First-principles data

Q: What does r2SCAN+rVV10 give for bare NiAl(110) following oxygen adsorption, 26.0 × 10¹⁴ cm⁻² O added (0.92 nm² supercell) (remark: a rebuilt layer, which a real surface needn't reach; from a provisional projection)?
A: The baseline mean ICOHP per surviving Al–Ni back bond, prior to modification, surface Al that goes on to bond 4 added O is -1.22 eV and the avg. ICOHP (Al–Ni back bonds, intact), after modification, surface Al bound to 4 added O is -0.41 eV.